| compound | space group | method | result |
|---|---|---|---|
| LiSn2N3 | Cmc2_1 | HSE06 | calculated minimum vertical gap between the valence and conduction bands 2.06 eV; density 5.66 g/cm³; energy above the lowest-energy combination of other phases 109 meV atom⁻¹ |
| CsHgBi | P2_1/m | HSE06 | calculated minimum vertical gap between the valence and conduction bands 1.08 eV; calculated band gap with SOC 1.00 eV |
| BiPtTiO6 | P-3 | r2SCAN+rVV10 | calculated minimum vertical gap between the valence and conduction bands 0.92 eV |
| Sc4C3 | R-3m | HSE06 | calculated minimum vertical gap between the valence and conduction bands 0.71 eV |